First-principles data

Formula & Symmetry & System & Method & Remark & Substitution energy [eV] \\
\hline
baddeleyite titanium(IV) oxide & - & Na_{Ti} defect, 1 in every 8 substituted & hybrid DFT (HSE06) & doubtful: it includes the strain energy of another functional's geometry & 10.7 \\
CuAgF₆ & No. 148 & Zn_{Cu} defect, 1 in every 4 substituted & SCAN+rVV10 & doubtful: it includes the strain energy of another functional's geometry & -1.8 \\
Nb5Sn & C2/m & Al substituting for Sn, 1 in 4 & hybrid DFT (HSE06) & - & 0.1 \\
pyrite-type GeN₂ & No. 205 & Bi_{Ge} defect, 1 in every 8 substituted & DFT (LDA) & doubtful: it includes the strain energy of another functional's geometry & 4.9 \\
NaCsSe & No. 129 & Hg_{Na} defect, 1 in every 8 substituted & hybrid DFT (HSE06) & doubtful: it includes the strain energy of another functional's geometry & 2.1 \\
Cu₂MgSiS₄ & No. 31 & Cr_{Cu} defect, 1 in every 8 substituted & hybrid DFT (HSE06) & - & 0.2 \\
Zn₆CaSr₅ & No. 12 & Hf_{Sr} defect (site 3 of 3), 1 in every 15 substituted & DFT (r2SCAN) & doubtful & 0.6 \\
CoIrRu & No. 107 & In_{Ru} defect, 1 in every 9 substituted & PET-OMat-S (machine-learned potential) & - & 0.5 \\
ordered In₀.₈Al₀.₂As₀.₆Sb₀.₄ & No. 160 & Se_{Sb} defect (next to 4 In), 1 in every 8 substituted & hybrid DFT (HSE06) & - & -0.3 \\
Al₃Cr & No. 139 & Mn_{Cr} defect, 1 in every 8 substituted & DFT (r2SCAN) & - & -0.3 \\
H₂MoO₃Cl₂ & No. 31 & Ta_{Mo} defect, 1 in every 4 substituted & r2SCAN+rVV10 & doubtful: it includes the strain energy of another functional's geometry & -0.8 \\
Al₃CoRu₂ & No. 69 & Ga_{Al} defect (next to 2 Co and 6 Ru), 1 in every 12 substituted & SCAN+rVV10 & doubtful: it includes the strain energy of another functional's geometry & 0.9 \\
ordered HfSb₀.₂₅As₀.₅P₀.₂₅ & No. 187 & Sn_{Sb} defect, 1 in every 4 substituted & r2SCAN+D3(BJ)+SOC & doubtful: it includes the strain energy of another functional's geometry & 0.7 \\
Sn₂Pb₃S₂Te₃ & No. 8 & Al_{Sn} defect (next to 3 S and 3 Te), 1 in every 6 substituted & DFT (PBEsol) & - & 0.1 \\
Ga₄AuPt₃Sr₂ & No. 21 & Ge_{Ga} defect (site 1 of 3), 1 in every 12 substituted & SevenNet-l3i5 (machine-learned potential) & doubtful & 0.2 \\
Sn₂AuNiLa & No. 67 & As_{Sn} defect (5-fold site), 1 in every 12 substituted & hybrid DFT (HSE06) & - & -0.2 \\
Ni₃Co₃FeMn & No. 47 & Cr_{Mn} defect, 1 in every 4 substituted & r2SCAN+rVV10 & doubtful: it includes the strain energy of another functional's geometry & 1.4 \\
Y₆As₂PTe₃ & No. 2 & Cl_{Te} defect (site 2 of 2), 1 in every 9 substituted & r2SCAN+SOC & doubtful: it includes the strain energy of another functional's geometry & 0.0 \\
Y₃Si₂ & No. 127 & La_{Y} defect (4-fold site), 1 in every 18 substituted & hybrid DFT (HSE06) & - & 0.8 \\
Cu₈Rh & No. 139 & Pt_{Cu} defect (next to 10 Cu and 2 Rh), 1 in every 24 substituted & r2SCAN+SOC & doubtful: it includes the strain energy of another functional's geometry & -0.3 \\
dimagnesium titanate & No. 91 & Bi_{Ti} defect, 1 in every 4 substituted & LAK & doubtful: it includes the strain energy of another functional's geometry & 8.6 \\
Heusler InPd₂Sc & No. 225 & Au_{Pd} defect, 1 in every 16 substituted & DFT (PBEsol) & - & 0.4 \\
Al₃Pt₅ & No. 55 & Ir_{Pt} defect (next to 5 Al and 7 Pt), 1 in every 20 substituted & DFT (r2SCAN) & - & 0.4 \\
Ag₄TeO₄S & No. 198 & Cd_{Ag} defect (3-fold site), 1 in every 16 substituted & DFT (PBEsol) & - & -0.4 \\